Computed values

ωB97X-D3(BJ) predicts that gaseous Mg(OH)(OEt)⁻ (doublet, anion of: ethoxo(hydroxo)magnesium) has a zero-point vibrational energy (ZPVE) of 2.219 eV.

ωB97X-D3(BJ) predicts that gaseous In(OAc)⁺ (doublet, cation of: (acetato)indium) has a zero-point vibrational energy (ZPVE) of 1.385 eV, a lowest harmonic wavenumber ν̃_min of 22 1/cm and a harmonic wavenumber of the highest-frequency mode of 3218 1/cm.

ωB97X-D3(BJ) gives gaseous Ir(Me-amd)(cod) (name: (1,5-cyclooctadiene)(N,N'-dimethylacetamidinato)iridium) a zero-point vibrational energy (ZPVE) of 8.630 eV.

ωB97X-D3(BJ) predicts that gaseous AlF3(PMe3)⁺ (doublet, in loosely held pieces, cation of: trifluoro(trimethylphosphine)aluminium) has a zero-point vibrational energy (ZPVE) of 3.313 eV.

ωB97X-D3(BJ) predicts that gaseous BH(NH2) (name: amidohydridoboron) has a zero-point vibrational energy (ZPVE) of 0.998 eV, a lowest harmonic wavenumber ν̃_min of 609 1/cm and a harmonic wavenumber of the highest-frequency mode of 3676 1/cm.

ωB97X-D3(BJ) gives gaseous AlMe2(SiCl3)⁺ (doublet, rearranged, cation of: dimethyl(trichlorosilyl)aluminium) a zero-point vibrational energy (ZPVE) of 2.122 eV.

ωB97X-D3(BJ) gives gaseous dmamp (name: 1-dimethylamino-2-methyl-2-propoxyl radical) a zero-point vibrational energy (ZPVE) of 5.367 eV.

ωB97X-D3(BJ) predicts that gaseous InH3⁺ (doublet, in loosely held pieces, cation of: indium trihydride) has a zero-point vibrational energy (ZPVE) of 0.376 eV.